DFT results

r2SCAN on r2SCAN+rVV10 geometries gives a surface O atom (bonded to H, and to C of the adsorbate; donating an H bond to O; 2.0 Å above the adsorbate-free surface's top heavy atom) beside reacted butanal (turned into C4H9O2 (with OH from the slab, on Ti)) on TiN(111) slab capped by a complete O plane in place of the next N plane, with one O–H bond per three capping O atoms (coverage 1.08 per nm²) (remark: an idealized termination; other products may be lower; the hole is probably overscreened in this small cell) a net Bader charge of the core-ionized oxygen atom, core-hole charge included of -0.74 e.
r²SCAN predicts that a F_O-Va_Hf pair in ordered Hf0.5Zr0.5O2 [Pc] (polar orthorhombic phase, Hf and Zr in alternate (001) planes, charge -3, on the O site with 2 Hf at 2.04 to 2.13 Å and 1 Zr at 2.17 Å, atom: O with 2 Zr at 2.04 to 2.16 Å and 1 Hf at 2.06 Å, 2.4 Å from the defect) has a net Bader charge on O in the ground state of -1.29 e and a change in O Bader charge relative to the perfect crystal of 0.05 e.
r2SCAN on r2SCAN+rVV10 geometries predicts that an O atom (in C5O5W; bonded to C; one of 3 alike) of the adsorbed product of the step W(CO)6 → W(CO)5* + CO* on uncovered (110) face of tungsten (coverage 0.88 per nm²) (remark: the product may have lower forms) has an O Bader charge (ground state) of -1.13 e, a net Bader charge of the core-ionized oxygen atom, core-hole charge included of -0.73 e, an increase in the adsorbate's Bader electron population with the core hole (an overestimate of the charge transfer) of 0.93 and a highest minus lowest initial-state O 1s core-level shift (CLS) among like atoms of 0.21 eV.
r2SCAN on r2SCAN+rVV10 geometries gives an O atom (in O2; bonded to O, and to Al of the surface; one of 2 alike) of reacted H2O2 (split into O2 (on Al) and 2 × H (on N)) on clean AlN(10-10) slab (coverage 1.08 per nm²) (remark: other products may be lower) an O Bader charge (ground state) of -0.81 e and a highest minus lowest initial-state O 1s core-level shift (CLS) among like atoms of 0.05 eV.
r2SCAN on r2SCAN+rVV10 geometries predicts that a surface O atom (bonded to Ga and In, and to Si of the adsorbate; 0.1 Å below the adsorbate-free surface's top heavy atom) beside intact adsorbed SiH3(NMe2) on bare a-InGaZnO4 surface (coverage 0.86 per nm²) (remark: one small patch, and a learned potential made the glass; at best metastable, as a reacted form is lower) has an O Bader charge (ground state) of -1.39 e and a net Bader charge of the core-ionized oxygen atom, core-hole charge included of -0.85 e.
r2SCAN on r2SCAN+rVV10 geometries gives an O atom (in CO; bonded to C; one of 2 alike) of the adsorbed product of the step W(CO)5* → W(CO)4* + CO* (earlier: W(CO)6 dissociates at its bond to CO) on bare Ru(0001) (coverage 0.99 per nm²) (remark: the product may have lower forms) an O Bader charge (ground state) of -1.11 e, a net Bader charge of the core-ionized oxygen atom, core-hole charge included of -0.71 e, an increase in the adsorbate's Bader electron population with the core hole (an overestimate of the charge transfer) of 1.01 and a highest minus lowest initial-state O 1s core-level shift (CLS) among like atoms of 0.06 eV.
r2SCAN on r2SCAN+rVV10 geometries predicts that an O atom (in a molecule with no bond to the surface; bonded to C; accepting an H bond from N) of intact adsorbed HCOOH on NH2/NH-terminated a-Si3N4 (4.3 NH2 nm⁻², 4.3 NH nm⁻²) (coverage 0.86 per nm²) (remark: one small patch, and a learned potential made the glass; the surface is metastable, as it has a lower form; less sure, as electrons probably drifted into a level that the hole pulls down) has a net Bader charge of the core-ionized oxygen atom, core-hole charge included of -0.68 e and an increase in the adsorbate's Bader electron population with the core hole (an overestimate of the charge transfer) of 0.18.
r2SCAN on r2SCAN+rVV10 geometries gives an O atom (bonded to C and Bi; one of 3 alike) of gaseous tris(tert-butoxo)bismuth (Bi(OtBu)3) (isolated molecule) an O Bader charge (ground state) of -1.15 e, a net Bader charge of the core-ionized oxygen atom, core-hole charge included of -0.70 e and a highest minus lowest initial-state O 1s core-level shift (CLS) among like atoms of 0.11 eV.